Simulation summary

## In2AlN3 (Cm), neutral N vacancy (site 2 of 6), 36-atom cell, from the pure elements
SevenNet-0 (machine-learned potential) results
formation energy: 2.65 eV

## TlCdAsBr$_{6}$ (P312), (11$\bar{2}$0) slab, 10.4 Å film
GGA-PBEsol results
surface energy: 0.15 J/m²